a (11-20)-oriented rhombohedral LaFe2Si surface in R3m (3.9 Å thick) was studied in PBEsol+DMFT, where its largest long-lived d-shell local moment in the paramagnetic state equals 1.674 μ_B, its largest equal-time local magnetic moment of any d shell equals 2.284 μ_B and its quasiparticle mass renormalization equals 3.035.
cubic TiMnCoGa in F-43m was studied in PBEsol+DMFT, where its largest long-lived d-shell local moment in the paramagnetic state equals 1.851 μ_B and its largest equal-time local magnetic moment of any d shell equals 2.544 μ_B.
rhombohedral CoCu2Al4 in R-3m was studied in PBEsol+DMFT, where its largest long-lived d-shell local moment in the paramagnetic state equals 0.364 μ_B and its largest equal-time local magnetic moment of any d shell equals 1.396 μ_B.
Within PBEsol+DMFT, a (100)-oriented tetragonal BaVNiAs2 surface in I-4m2 (4.0 Å thick) is found to have a largest long-lived d-shell local moment in the paramagnetic state of 1.508 μ_B and a largest equal-time local magnetic moment of any d shell of 2.203 μ_B.